With PBEsol, we obtain for FeF2 (iron(II) fluoride) (P4_2/mnm, no. 136) (remark: not the ground state) a net magnetization of 1.33 Bohr magnetons per atom. In the lab, FeF2 (amorphous) shows a saturation moment per atom of 1.3 μB (film, approximate; saturated at high field, below 21 K, magnetization).
With WC, we obtain for HfSiC2 (P3m1, no. 156) a calculated minimum direct band gap of 1.157 eV.
Calculations on SiC (silicon carbide) (P-6m2, no. 187) (started as WC type) with LAK (remark: doubtful: it includes the strain energy of another functional's geometry) yield a ΔE relative to P-6m2 of 1096 meV atom⁻¹.
With rev-vdW-DF2, we obtain for SnGe3Br8 (P-6m2, no. 187) (-4.5% biaxial strain in the (0001) plane) a cell volume per atom of 30.2 Å^3/atom.